Calculated properties

Crystal, System, Method, Shortest distance from the molecule's N to the surface's W [Å], Shortest distance from the molecule's Hf to the surface's O [Å], "Vertical position of the precursor's Hf atom relative to the topmost non-hydrogen atom of the unperturbed layer, positive above [Å]", Bader charge of the adsorbate [e]
"W(110)-(2×1)-O (0.5 ML, threefold hollow sites)", "tetrakis(dimethylamido)hafnium adsorbed on a full inhibitor layer of (dimethylamino)trimethylsilane (bound by SiMe3(NMe2) → SiC3H9* + C2H6N*; 1.2 per nm²), less one molecule per cell,, 1.70 nm² supercell", r2SCAN+rVV10, 2.29, 2.23, -0.9, 0.26